Simulation summary

[r²SCAN ΔSCF on r²SCAN+rVV10 geometries] hydroxylated wurtzite ZnO(0001), with 5.6 bridging OH per nm², surface O atom (bonded to H and 2 Zn; accepting an H bond from O; 0.2 Å above the adsorbate-free surface's top heavy atom) beside intact adsorbed SiHCl3, coverage 0.92 per nm² (remark: its lab check passed, but had no case like this; the slab has an unscreened polarization field; at best metastable, as a reacted form is lower; a bond of the surface opens): O 1s final-state shift vs. the substrate line = 1.08 eV